{"compound": "the gas-phase ligand exchange WOCl4 + SiH3N(CH3)2 → WO(N(CH3)2)Cl3 + SiH3Cl", "method": "PW6B95-D3(BJ)//ωB97X-D3(BJ)", "remark": "not checked against measurements", "activation enthalpy at 298 K (from separated reactants, singlet path) [kJ/mol]": 6.3}
{"compound": "the gas-phase reaction V(NEt2)4 → V(NHEt)(NEt2)3 + C2H4", "method": "PBE0-D3(BJ)", "remark": "not checked against measurements", "activation enthalpy at 298 K (one step) [kJ/mol]": 256.7, "activation entropy at 298 K and 1 bar (one step) [J/(mol K)]": -9}
{"compound": "gas-phase reaction Zr(vinyl)4 → ZrH(vinyl)3 + C2H2", "method": "ωB97M(2)//ωB97M-V", "remark": "not checked against measurements; the saddle lies below the separated products", "activation enthalpy at 298 K (one step) [kJ/mol]": 152.2}
{"compound": "gas-phase reaction MoOCl4 + H2 → Mo(O)HCl3 + HCl", "method": "PBE0-D3(BJ)", "remark": "not checked against measurements", "activation enthalpy at 298 K (one step, from separated reactants) [kJ/mol]": 122.9, "activation entropy at 298 K and 1 bar (one step, from separated reactants) [J/(mol K)]": -109}